Simulation summary

transition-state theory on rev-vdW-DF2//r²SCAN+rVV10 (no better than guessing on published processes) predicts that the initial uptake of tetrakis(dimethylamido)hafnium with no inhibitor on bare W(110) versus β-Si3N4(0001) with 6.0 Si-H and 6.0 NH per nm² (precursor at 10 Pa) (remark: this method missed its lab check on sticking probabilities; first steps on ideal surfaces, not a film's selectivity; this approach missed its lab check on selectivity; uptake on W(110) may be too high) has a log10 uptake-rate selectivity of W(110) over H-terminated Si3N4 at 150 °C of 17.2, a log10 uptake-rate selectivity of W(110) over H-terminated Si3N4 at 250 °C of 16.0 and a log10 uptake-rate selectivity of W(110) over H-terminated Si3N4 at 350 °C of 15.2.